DFT results

Task: estimate the r²SCAN result for W solute at the bcc Mo Σ5 (001) twist grain boundary (one solute per 0.99 nm² of GB, occupying the Mo site that is most compressed) (remark: this method missed its lab check).
Answer: ΔE_seg (bulk Mo substitutional reference, negative = exothermic segregation) 0.08 eV